Calculated properties

ZrNBr/CdPSe3 heterobilayer by r2SCAN+rVV10 with HSE06 band edges => conduction band lineup (ZrNBr measured from CdPSe3) -0.562 eV
tetragonal Ga2AsP(001) [zincblende (100)] with a tetragonal BiOBr(001) overlayer by r2SCAN+rVV10 with HSE06 band edges => valence band lineup (BiOBr measured from Ga2AsP) -3.17 eV, conduction band lineup (BiOBr measured from Ga2AsP) -2.13 eV